Calculated properties

Task: estimate the r2SCAN result for HfSc5N6 (C2/m).
Answer: DOS at E_F 0.13 per eV per atom